DFT results

ωB97M-V/SMD//B3LYP-D4 predicts that TS4 of Si-N bond breaking in Si(NH₂)₂(OH)-NHSiH₃ (SiN_x cluster model) by HF in water (6 further explicit waters, etchant at 1 mol/L, associative path; at this point: Si-F forms) has a Wiberg bond index of the Si–N bond to the leaving group of 0.72, an IAO charge on the central Si atom of 1.80 e, a partial charge on the leaving nitrogen from intrinsic atomic orbital analysis of -1.21 e and a WBI of the forming Si–F bond of 0.12.
ωB97M-V/SMD//B3LYP-D4 predicts that the second transition state in the aqueous cleavage of the Si-N bond of SiF2-NH in the ring SiF2NH(SiH2NH)3 (a cluster model of silicon nitride) by F⁻ (3 further explicit waters, etchant at 1 mol/L, associative path; at this point: H transfer) has a Wiberg bond index of the Si–N bond to the leaving group of 0.74, an IAO charge on the central Si atom of 1.84 e and a partial charge on the leaving nitrogen from intrinsic atomic orbital analysis of -1.19 e.
ωB97M-V/SMD//B3LYP-D4 predicts that the sixth intermediate in the aqueous cleavage of the Si-N bond of SiF3-NHSi(OH)3 (a cluster model of silicon nitride) by water (helped by H3PO4) (3 further explicit waters, etchant at 1 mol/L, associative path; at this point: adduct) has a Wiberg bond index of the Si–N bond to the leaving group of 0.41, an IAO charge on the central Si atom of 2.02 e, a partial charge on the leaving nitrogen from intrinsic atomic orbital analysis of -0.97 e and a Si-O Wiberg bond order (new bond) of 0.75.
ωB97M-V/SMD//B3LYP-D4 predicts that the first intermediate on the aqueous Si–N cleavage pathway for NH₃-assisted water attack on the silicon nitride cluster Si(NH₂)(OH)₂-NHSiH₃ (3 further explicit waters, etchant at 1 mol/L, associative path; at this point: adduct) has a Wiberg bond index of the Si–N bond to the leaving group of 0.73, an IAO charge on the central Si atom of 1.78 e and a partial charge on the leaving nitrogen from intrinsic atomic orbital analysis of -1.18 e.
ωB97M-V/SMD//B3LYP-D4 predicts that the third intermediate (INT3) in the aqueous cleavage of the Si-N bond of Si(NH₂)₃-NH₂, a silicon nitride cluster model, by the OH⁻ anion (6 further explicit waters, etchant at 1 mol/L, associative path; at this point: adduct) has a Wiberg bond index of the Si–N bond to the leaving group of 0.32, an IAO charge on the central Si atom of 1.72 e, a partial charge on the leaving nitrogen from intrinsic atomic orbital analysis of -0.78 e and a Si-O Wiberg bond order (new bond) of 0.63.
ωB97M-V/SMD//B3LYP-D4 predicts that the fifth transition state in the aqueous cleavage of the Si-N bond of Si(NH2)F2-N(SiH3)2 (a cluster model of silicon nitride) by H2F3⁻ (3 further explicit waters, etchant at 1 mol/L, associative path; at this point: Si-N breaks) has a Wiberg bond index of the Si–N bond to the leaving group of 0.04, an IAO charge on the central Si atom of 2.04 e and a partial charge on the leaving nitrogen from intrinsic atomic orbital analysis of -1.20 e.
ωB97M-V/SMD//B3LYP-D4 predicts that TS-1 of the aqueous Si–N bond cleavage of Si(NH₂)(OH)₂–N(SiH₃)₂ (cluster representing Si3N4) by OH⁻ with N(CH₃)₄⁺ (3 further explicit waters, etchant at 1 mol/L, its parts already together, associative path; at this point: Si-O forms) has a Wiberg bond index of the Si–N bond to the leaving group of 0.65, an IAO charge on the central Si atom of 1.78 e, a partial charge on the leaving nitrogen from intrinsic atomic orbital analysis of -1.33 e and a WBI of the forming Si–O bond of 0.20.
ωB97M-V/SMD//B3LYP-D4 predicts that the silicon nitride cluster model Si(NH₂)₃-NH₂ in the second intermediate state of its Si–N bond-breaking reaction with aqueous HF₂⁻ (2 further explicit waters, etchant at 1 mol/L, associative path; at this point: adduct) has a Wiberg bond index of the Si–N bond to the leaving group of 0.41, an IAO charge on the central Si atom of 1.76 e, a partial charge on the leaving nitrogen from intrinsic atomic orbital analysis of -0.79 e and a Si-F Wiberg bond order (new bond) of 0.47.
ωB97M-V/SMD//B3LYP-D4 gives the second intermediate in the aqueous cleavage of the Si-N bond of SiF3-N(SiH3)2 (a cluster model of silicon nitride) by HF2⁻ (2 further explicit waters, etchant at 1 mol/L, associative path; at this point: adduct) a Wiberg bond index of the Si–N bond to the leaving group of 0.59, an IAO charge on the central Si atom of 1.95 e and a partial charge on the leaving nitrogen from intrinsic atomic orbital analysis of -1.33 e.
ωB97M-V/SMD//B3LYP-D4 gives the first TS in the Si-N bond-breaking reaction of HF₂⁻(aq) with the SiCN model cluster SiF₃-NHSi(CH₃)₃ (3 further explicit waters, etchant at 1 mol/L, associative path; at this point: Si-F forms and H transfer) a Wiberg bond index of the Si–N bond to the leaving group of 0.85, an IAO charge on the central Si atom of 2.02 e, a partial charge on the leaving nitrogen from intrinsic atomic orbital analysis of -1.18 e and a WBI of the forming Si–F bond of 0.17.
ωB97M-V/SMD//B3LYP-D4 gives the intermediate in the aqueous cleavage of the Si-N bond of SiH(OH)2-NHSiH3 (a cluster model of silicon nitride) by HF with H3PO4 (3 further explicit waters, etchant at 1 mol/L, its parts already together, associative path; at this point: adduct) a Wiberg bond index of the Si–N bond to the leaving group of 0.38, an IAO charge on the central Si atom of 1.65 e, a partial charge on the leaving nitrogen from intrinsic atomic orbital analysis of -0.94 e and a Si-F Wiberg bond order (new bond) of 0.52.
ωB97M-V/SMD//B3LYP-D4 predicts that the fifth intermediate in the aqueous cleavage of the Si-N bond of Si(OSiH3)(NH2)2-NHSiH3 (a cluster model of silicon oxynitride) by H2F3⁻ (3 further explicit waters, etchant at 1 mol/L, associative path; at this point: adduct) has a Wiberg bond index of the Si–N bond to the leaving group of 0.41, an IAO charge on the central Si atom of 1.81 e and a partial charge on the leaving nitrogen from intrinsic atomic orbital analysis of -0.92 e.
ωB97M-V/SMD//B3LYP-D4 gives the second transition state in the aqueous cleavage of the Si-N bond of Si(OSi(OH)3)(OH)2-NHSiH3 (a cluster model of nitride with silica on it) by H2PO4⁻ (3 further explicit waters, etchant at 1 mol/L, associative path; at this point: Si-N breaks) a Wiberg bond index of the Si–N bond to the leaving group of 0.17, an IAO charge on the central Si atom of 1.90 e and a partial charge on the leaving nitrogen from intrinsic atomic orbital analysis of -0.98 e.
ωB97M-V/SMD//B3LYP-D4 predicts that the third intermediate (INT3) in the aqueous HF cleavage of the Si-N bond of SiF₃-N(SiH₃)₂, a silicon nitride cluster model (6 further explicit waters, etchant at 1 mol/L, associative path; at this point: adduct) has a Wiberg bond index of the Si–N bond to the leaving group of 0.42, an IAO charge on the central Si atom of 1.96 e, a partial charge on the leaving nitrogen from intrinsic atomic orbital analysis of -1.09 e and a Si-O Wiberg bond order (new bond) of 0.45.
ωB97M-V/SMD//B3LYP-D4 predicts that TS-1 of the aqueous Si–N bond cleavage of Si(NH₂)₂(OH)–N(SiH₃)₂ (cluster representing Si3N4) by HF₂⁻ with NH₄⁺ (3 further explicit waters, etchant at 1 mol/L, its parts already together, associative path; at this point: Si-F forms) has a Wiberg bond index of the Si–N bond to the leaving group of 0.75, an IAO charge on the central Si atom of 1.78 e, a partial charge on the leaving nitrogen from intrinsic atomic orbital analysis of -1.33 e and a WBI of the forming Si–F bond of 0.11.
ωB97M-V/SMD//B3LYP-D4 predicts that the fourth transition state in the aqueous cleavage of the Si-N bond of Si(OH)F2-NHSiH3 (a cluster model of silicon nitride) by HF2⁻ with NH4⁺ (3 further explicit waters, etchant at 1 mol/L, its parts already together, associative path; at this point: Si-N breaks and H transfer) has a Wiberg bond index of the Si–N bond to the leaving group of 0.07, an IAO charge on the central Si atom of 1.99 e and a partial charge on the leaving nitrogen from intrinsic atomic orbital analysis of -1.00 e.
ωB97M-V/SMD//B3LYP-D4 gives the first intermediate in the aqueous cleavage of the Si-N bond of SiF2-NH in the ring SiF2NH(SiH2NH) (a cluster model of silicon nitride) by H3PO4 (3 further explicit waters, etchant at 1 mol/L, associative path; at this point: adduct) a Wiberg bond index of the Si–N bond to the leaving group of 0.70, an IAO charge on the central Si atom of 1.89 e, a partial charge on the leaving nitrogen from intrinsic atomic orbital analysis of -1.17 e and a Si-O Wiberg bond order (new bond) of 0.38.
ωB97M-V/SMD//B3LYP-D4 gives the fifth transition state in the aqueous cleavage of the Si-N bond of SiF3-N(SiH3)2 (a cluster model of silicon nitride) by acetic acid (3 further explicit waters, etchant at 1 mol/L, associative path; at this point: Si-N breaks and H transfer) a Wiberg bond index of the Si–N bond to the leaving group of 0.04, an IAO charge on the central Si atom of 2.02 e and a partial charge on the leaving nitrogen from intrinsic atomic orbital analysis of -1.17 e.
ωB97M-V/SMD//B3LYP-D4 gives the eighth transition state in the aqueous cleavage of the Si-N bond of Si(NH2)2-NH in the ring Si(NH2)2NH(SiH2NH)3 (a cluster model of silicon nitride) by water (helped by H3PO4) (3 further explicit waters, etchant at 1 mol/L, associative path; at this point: Si-N breaks) a Wiberg bond index of the Si–N bond to the leaving group of 0.18, an IAO charge on the central Si atom of 1.77 e and a partial charge on the leaving nitrogen from intrinsic atomic orbital analysis of -0.99 e.
ωB97M-V/SMD//B3LYP-D4 gives the second TS in the cleavage of the Si-N bond of Si(NH₂)(OH)₂-NH₂ by OH⁻ with N(CH₃)₄⁺ in water (cluster model of Si₃N₄) (3 further explicit waters, etchant at 1 mol/L, its parts already together, associative path; at this point: H transfer) a Wiberg bond index of the Si–N bond to the leaving group of 0.75, an IAO charge on the central Si atom of 1.81 e and a partial charge on the leaving nitrogen from intrinsic atomic orbital analysis of -1.01 e.
ωB97M-V/SMD//B3LYP-D4 gives the third intermediate in the aqueous cleavage of the Si-N bond of Si(NH2)F2-N(SiH3)2 (a cluster model of silicon nitride) by HF with HCl (3 further explicit waters, etchant at 1 mol/L, its parts already together, associative path; at this point: adduct) a Wiberg bond index of the Si–N bond to the leaving group of 0.47, an IAO charge on the central Si atom of 1.92 e, a partial charge on the leaving nitrogen from intrinsic atomic orbital analysis of -1.08 e and a Si-O Wiberg bond order (new bond) of 0.46.
ωB97M-V/SMD//B3LYP-D4 predicts that the fourth intermediate in the aqueous cleavage of the Si-N bond of Si(NH2)F2-N(SiH3)2 (a cluster model of silicon nitride) by F⁻ with NH4⁺ (3 further explicit waters, etchant at 1 mol/L, its parts already together, associative path; at this point: adduct) has a Wiberg bond index of the Si–N bond to the leaving group of 0.45, an IAO charge on the central Si atom of 1.90 e, a partial charge on the leaving nitrogen from intrinsic atomic orbital analysis of -1.10 e and a Si-O Wiberg bond order (new bond) of 0.56.
ωB97M-V/SMD//B3LYP-D4 gives the second transition state in the aqueous cleavage of the Si-N bond of SiH(OH)2-NHSiH3 (a cluster model of silicon nitride) by two HF (3 further explicit waters, etchant at 1 mol/L, its parts already together, associative path; at this point: Si-N breaks) a Wiberg bond index of the Si–N bond to the leaving group of 0.06, an IAO charge on the central Si atom of 1.73 e and a partial charge on the leaving nitrogen from intrinsic atomic orbital analysis of -1.02 e.
ωB97M-V/SMD//B3LYP-D4 predicts that the second transition state in the aqueous cleavage of the Si-N bond of Si(NH2)F2-N(SiH3)2 (a cluster model of silicon nitride) by HF with H3PO4 (3 further explicit waters, etchant at 1 mol/L, its parts already together, associative path; at this point: Si-O forms) has a Wiberg bond index of the Si–N bond to the leaving group of 0.72, an IAO charge on the central Si atom of 1.93 e, a partial charge on the leaving nitrogen from intrinsic atomic orbital analysis of -1.34 e and a WBI of the forming Si–O bond of 0.06.
ωB97M-V/SMD//B3LYP-D4 predicts that the fifth transition state in the aqueous cleavage of the Si-N bond of Si(NH2)F2-NHSiH3 (a cluster model of silicon nitride) by HF2⁻ with NH4⁺ (3 further explicit waters, etchant at 1 mol/L, its parts already together, associative path; at this point: Si-N breaks) has a Wiberg bond index of the Si–N bond to the leaving group of 0.04, an IAO charge on the central Si atom of 2.00 e and a partial charge on the leaving nitrogen from intrinsic atomic orbital analysis of -1.03 e.
ωB97M-V/SMD//B3LYP-D4 predicts that Int-1 in the proton-assisted (H₃O⁺) aqueous hydrolysis of the Si-N bond in the silicon nitride model SiF₃-NHSi(NH₂)₃ (3 further explicit waters, etchant at 1 mol/L, associative path; at this point: adduct) has a Wiberg bond index of the Si–N bond to the leaving group of 0.74, an IAO charge on the central Si atom of 1.99 e, a partial charge on the leaving nitrogen from intrinsic atomic orbital analysis of -1.20 e and a Si-O Wiberg bond order (new bond) of 0.57.
ωB97M-V/SMD//B3LYP-D4 gives the second activated complex in the rupture of the Si–N bond of Si(NHSiH₃)₂(NH₂)–NHSiH₃ (a cluster mimicking silicon nitride) by H₂F₃⁻ in aqueous medium (3 further explicit waters, etchant at 1 mol/L, associative path; at this point: 2 H transfers) a Wiberg bond index of the Si–N bond to the leaving group of 0.76, an IAO charge on the central Si atom of 1.74 e and a partial charge on the leaving nitrogen from intrinsic atomic orbital analysis of -1.16 e.
ωB97M-V/SMD//B3LYP-D4 gives the second transition state in the aqueous cleavage of the Si-N bond of SiF3-NHBH2 (a cluster model of SiBN) by H3PO4 (3 further explicit waters, etchant at 1 mol/L, associative path; at this point: H transfer) a Wiberg bond index of the Si–N bond to the leaving group of 0.51, an IAO charge on the central Si atom of 2.01 e and a partial charge on the leaving nitrogen from intrinsic atomic orbital analysis of -0.93 e.
ωB97M-V/SMD//B3LYP-D4 predicts that the fifth intermediate in the aqueous cleavage of the Si-N bond of Si(NH2)2(OH)-NHSiH3 (a cluster model of silicon nitride) by H3PO4 (4 further explicit waters, etchant at 1 mol/L, associative path; at this point: adduct) has a Wiberg bond index of the Si–N bond to the leaving group of 0.44, an IAO charge on the central Si atom of 1.76 e and a partial charge on the leaving nitrogen from intrinsic atomic orbital analysis of -0.93 e.
ωB97M-V/SMD//B3LYP-D4 predicts that the eighth intermediate in the aqueous cleavage of the Si-N bond of Si(NH2)3-N(SiH3)2 (a cluster model of silicon nitride) by HF with H3PO4 (3 further explicit waters, etchant at 1 mol/L, its parts already together, associative path; at this point: adduct) has a Wiberg bond index of the Si–N bond to the leaving group of 0.63, an IAO charge on the central Si atom of 1.76 e and a partial charge on the leaving nitrogen from intrinsic atomic orbital analysis of -1.32 e.
ωB97M-V/SMD//B3LYP-D4 predicts that the silicon nitride cluster model Si(NH₂)₂(OH)-NHSiH₃ in the second intermediate state of its Si–N bond-breaking reaction with aqueous OH⁻ (4 further explicit waters, etchant at 1 mol/L, associative path; at this point: adduct) has a Wiberg bond index of the Si–N bond to the leaving group of 0.72, an IAO charge on the central Si atom of 1.76 e and a partial charge on the leaving nitrogen from intrinsic atomic orbital analysis of -1.19 e.
ωB97M-V/SMD//B3LYP-D4 gives the intermediate of the HF₂⁻ anion breaking the Si-N linkage in the SiN_x cluster model Si(NH₂)₃-NH₂ in aqueous solution (4 further explicit waters, etchant at 1 mol/L, associative path; at this point: adduct) a Wiberg bond index of the Si–N bond to the leaving group of 0.41, an IAO charge on the central Si atom of 1.77 e, a partial charge on the leaving nitrogen from intrinsic atomic orbital analysis of -0.78 e and a Si-F Wiberg bond order (new bond) of 0.48.